Computed values

TlBO3 (No. 167) | DFT (LDA) | directionally averaged hole effective mass (harmonic mean): 1.352 m₀
TlSe-type InGaSe2, tin substituting for gallium, 1 of 8 replaced | r²SCAN+SOC | density of electronic states g(E) within roughly 0.4 eV on either side of the Fermi level: 0.065 states/eV per atom
Ge3Si11 (No. 8), neutral silicon vacancy (site 3 of 11), supercell size: 28 atoms | DFT-PBEsol | mean outward relaxation of the nearest neighbours around the defect: -0.574 angstrom | maximum host-atom displacement: 2.080 angstrom
LuH2O2Cl (P21/m), (010) surface, 5.2 Å film | PET-MAD-S 1.6 (machine-learned potential) | surface formation energy: 0.65 J m⁻²
Ba2Au4Sn3Sb (No. 21), calcium substituting for barium, 1 of 6 replaced | SG4 | density of electronic states g(E) within roughly 0.4 eV on either side of the Fermi level: 0.431 states/eV per atom
Cd6Hg2PS7 (No. 35), middle pair | r²SCAN+D3(BJ)-ATM (remark: doubtful: the moment doesn't fit the electron count, so bands are partly filled on this k-mesh) | calculated largest Eg near the Fermi energy: 0.808 eV | calculated occupied-unoccupied gap: 0.000 eV
BaLaTi2O5 (No. 123), neutral lanthanum interstitial, supercell size: 36 atoms | r²SCAN+SOC | density of electronic states g(E) within roughly 0.4 eV on either side of the Fermi level: 0.368 states/eV per atom
Sc2Pt3Sn (No. 164), (10-10) surface, film 4.0 angstroms in thickness | r²SCAN+SOC (remark: doubtful) | density of electronic states g(E) within roughly 0.2 eV on either side of the Fermi level: 0.587 states/eV per atom
Hf3TaFe4 (No. 123), neutral hafnium vacancy (site 1 of 2), supercell size: 32 atoms | DFT-r2SCAN | mean outward relaxation of the nearest neighbours around the defect: -0.045 angstrom | maximum host-atom displacement: 0.050 angstrom
Ru2CoNiAl4 (No. 139), (100) surface, film 4.2 angstroms in thickness | DFT-r2SCAN | surface formation energy: 2.39 J m⁻²
V3Se4 (No. 12), (010) surface, film 8.3 angstroms in thickness | DFT (LDA) (remark: not the ground state; doubtful) | calculated Eg: 0.00 eV
Pd2Ni2Zn3 (No. 166), (001) surface, film 12.0 angstroms in thickness | DFT-r2SCAN | density of electronic states g(E) within roughly 0.2 eV on either side of the Fermi level: 0.530 states/eV per atom
PdAg5Sn2 (No. 156), (11-20) surface, film 7.7 angstroms in thickness | DFT (LDA) (remark: doubtful: it includes the strain energy of another functional's geometry) | surface formation energy: 0.97 J m⁻²
Zr5Ni4Al (No. 83), scandium substituting for zirconium (4-fold site), 1 of 15 replaced | SevenNet-l3i5 (machine-learned potential) | substitutional energy: -0.29 eV
Y2C, (10-11) slab, thickness t ≈ 9 Å | DFT-r2SCAN | density of electronic states g(E) within roughly 0.2 eV on either side of the Fermi level: 0.965 states/eV per atom
Co2Pd2Ni3 (No. 44), (110) surface, film 10.4 angstroms in thickness | DFT-r2SCAN | electron work function: 4.84 eV
YCuO3 (Pbcm) | DFT-PBEsol | B0: 142 GPa
GeC (No. 156), antimony substituting for germanium (site 5 of 5), 5% Sb doping | GFN1-xTB (tight binding) | calculated occupied-unoccupied gap: 0.000 eV
WIr2In (No. 123), (110) surface, film 8.1 angstroms in thickness | DFT-r2SCAN | surface formation energy: 2.31 J m⁻²
Cu2GeS3 (No. 44), (010) surface, film 11.0 angstroms in thickness | DFT-r2SCAN | ionization potential (IP): 4.77 eV
Ta2Nb3V2N7 (P3m1), Cl substituting for N (site 4 of 7), 14.3% Cl | DFT-r2SCAN | average distance from the dopant site to its 6 nearest neighbors: 2.632 angstrom | relative change in volume per atom: 15.28 %
CoPS (Pmn21), (110) surface, 13.3 Å film | DFT-HSE06 | ionization potential (IP): 5.59 eV
Ni3Cu (C2/m), Fe substituting for Ni (next to 4 Cu and 8 Ni), 1 in 27 | DFT-PBEsol | density of electronic states g(E) within roughly 0.4 eV on either side of the Fermi level: 1.254 states/eV per atom | DOS spin polarization near EF: -52.12 % | total spin moment per cell: 16.27 μB | maximum local spin moment: 2.842 μB
HfNi4Al3 (No. 123), lead substituting for aluminum (site 3 of 3), 1 of 12 replaced | HSE12s | density of electronic states g(E) within roughly 0.4 eV on either side of the Fermi level: 0.369 states/eV per atom